Simulation summary

Compound; Space group; Theory; Result
Ni2Cu3Zn3; P-62m; DFT-r2SCAN; "n(Ni 3d) per atom summed over filled states 9.1; DOS-weighted average of E − EF over occupied Ni 3d states -1.68 eV; n(Cu 3d) per atom summed over filled states 9.8; DOS-weighted average of E − EF over occupied Cu 3d states -2.97 eV; n(Zn 3d) per atom summed over filled states 10; DOS-weighted average of E − EF over occupied Zn 3d states -7.44 eV"
Sr2RhAs2; C2/m; r2SCAN+rVV10; (ρλ)_max (worst transport axis) 76.7 ×10⁻¹⁶ Ω m²
Cu2Sn3; R-3c, #167; DFT-r2SCAN; "distance between nearest copper atoms 2.50 angstrom; closest Cu–Sn contact distance 2.60 angstrom"
FeCo2Al8; Immm, #71; DFT-r2SCAN; "elastic modulus c44 114 GPa; elastic modulus c55 116 GPa; elastic modulus c66 78.6 GPa"
C32H32ClN4O4Ru2; I-4; r2SCAN+rVV10; "⟨V_Bader⟩(N) 14.6 Å3; ⟨V_Bader⟩(H) 6.2 Å3; ⟨V_Bader⟩(Ru) 12.6 Å3; ⟨V_Bader⟩(C) 10.3 Å3; ⟨V_Bader⟩(O) 14.8 Å3; ⟨V_Bader⟩(Cl) 28.1 Å3"
Cs2PdSb2; Cmcm, #63; DFT-HSE06; "calculated lowest direct bandgap 1.47 eV; calculated Eg (with SOC) 1.25 eV; calculated SOC-corrected minimum direct gap 1.42 eV"
AmCm(PO4)2; I-4m2, #119; DFT-r2SCAN; "μ_Am -5.49 Bohr magnetons; μCm 6.49 Bohr magnetons"
Na2LiOCl; P4/mmm, #123; DFT-r2SCAN; atomic volume 15.5 Å3/atom